First-principles data

initially clean rutile TiO<sub>2</sub>(110) with 0.9 adsorbed HBr molecules per nm², A = 1.15 nm² per surface cell by r²SCAN+rVV10 (remark: from a provisional projection; sensitive to the slab's thickness) => pre-modification mean ICOHP of the back bonds to O that survive, at surface Ti that becomes bonded to 1 added Br -4.71 eV, average Ti-O back-bond ICOHP after surface modification (unbroken bonds, surface Ti with 1 added Br) -3.87 eV
hydroxylated (0001) surface of wurtzite ZnO, bearing 5.6 bridging OH per nm², after uptake of 0.9 HCl per nm², A = 1.08 nm² per surface cell by r²SCAN+rVV10 (remark: a rebuilt layer, which a real surface needn't reach; from a provisional projection; the polar slab has an unscreened field) => pre-modification mean ICOHP of the back bonds to O that survive, at surface Zn that becomes bonded to 1 added Cl -1.90 eV, average Zn-O back-bond ICOHP after surface modification (unbroken bonds, surface Zn with 1 added Cl) -1.86 eV
F-substituted a-InGaZnO<sub>4</sub> (initially bare, 3.4 O nm⁻² replaced, 2 F for each), A = 1.16 nm² per surface cell by r²SCAN+rVV10 (remark: a rebuilt layer, which a real surface needn't reach; from a provisional projection; one patch of a glass that a learned potential made) => pre-modification mean ICOHP of the back bonds to O that survive, at surface Zn that becomes bonded to 1 added F -1.82 eV, average Zn-O back-bond ICOHP after surface modification (unbroken bonds, surface Zn with 1 added F) -1.66 eV
hydroxylated monoclinic HfO<sub>2</sub>(001), with 7.6 bridging OH per nm², after replacing 0.9 OH per nm² by Br, A = 1.05 nm² per surface cell by r²SCAN+rVV10 (remark: from a provisional projection) => pre-modification mean ICOHP of the back bonds to O that survive, at surface Hf that becomes bonded to 1 added Br -5.05 eV, average Hf-O back-bond ICOHP after surface modification (unbroken bonds, surface Hf with 1 added Br) -4.59 eV
initially bare (111)-oriented bixbyite In<sub>2</sub>O<sub>3</sub> after a surface uptake of 4.5 × 10¹⁴ H atoms/cm², A = 1.78 nm² per surface cell by r²SCAN+rVV10 (remark: a rebuilt layer, which a real surface needn't reach; electrons probably enter the slab's conduction band, so it's sensitive to the cell and method; from a provisional projection) => pre-modification mean ICOHP of the back bonds to O that survive, at surface In that becomes bonded to 1 added H -3.83 eV, average In-O back-bond ICOHP after surface modification (unbroken bonds, surface In with 1 added H) -3.06 eV
α-cristobalite SiO2(101) with 4.9 single silanols per nm², after adsorbing 3.7 HF per nm², 1.63 nm² cell by r²SCAN+rVV10 (remark: from a provisional projection) => pre-modification mean ICOHP of the back bonds to O that survive, at surface Si that becomes bonded to 1 added F -8.97 eV, average Si-O back-bond ICOHP after surface modification (unbroken bonds, surface Si with 1 added F) -9.20 eV
hydroxylated α-Al<sub>2</sub>O<sub>3</sub>(0001) with 15.3 bridging OH/nm², after substitution of 0.7 OH/nm² by F, A = 1.37 nm² per surface cell by r²SCAN+rVV10 (remark: from a provisional projection) => pre-modification mean ICOHP of the back bonds to O that survive, at surface Al that becomes bonded to 1 added F -4.79 eV, average Al-O back-bond ICOHP after surface modification (unbroken bonds, surface Al with 1 added F) -4.88 eV
β-Ga<sub>2</sub>O<sub>3</sub>(010) prehydroxylated to 5.8 terminal and 5.8 bridging OH per nm² and then covered with 1.5 adsorbed HF per nm², A = 1.37 nm² per surface cell by r²SCAN+rVV10 (remark: from a provisional projection) => pre-modification mean ICOHP of the back bonds to O that survive, at surface Ga that becomes bonded to 1 added F -4.88 eV, average Ga-O back-bond ICOHP after surface modification (unbroken bonds, surface Ga with 1 added F) -4.48 eV
initially bare monoclinic ZrO2(-111), after adsorbing 0.8 HCl per nm², 1.33 nm² cell by r²SCAN+rVV10 (remark: from a provisional projection) => pre-modification mean ICOHP of the back bonds to O that survive, at surface Zr that becomes bonded to 1 added Cl -4.45 eV, average Zr-O back-bond ICOHP after surface modification (unbroken bonds, surface Zr with 1 added Cl) -3.94 eV
initially bare MgO(100), after replacing 5.7 O per nm² by 2 F each, 1.41 nm² cell by r²SCAN+rVV10 (remark: a rebuilt layer, which a real surface needn't reach; from a provisional projection) => pre-modification mean ICOHP of the back bonds to O that survive, at surface Mg that becomes bonded to 1 added F -1.40 eV, average Mg-O back-bond ICOHP after surface modification (unbroken bonds, surface Mg with 1 added F) -1.40 eV